DFT results

Q: What does B3LYP give for CoPS3 (cobalt phosphorus trisulfide) in C2/m (remark: it relaxed far from the starting structure)?
A: The formation energy is -0.46 eV per atom.

Q: What does revPBE+D3 give for LaB4 (lanthanum tetraboride) in P4/mbm?
A: The formation energy is -0.62 eV per atom.

Q: What does HSE06, corrected for spin-orbit coupling give for Cd4As2I3 in Pa-3?
A: The formation energy is -0.45 eV per atom.

Task: estimate the BEEF-vdW result for Na2CdGe2Se6 in Cc.
Answer: formation energy -0.62 eV per atom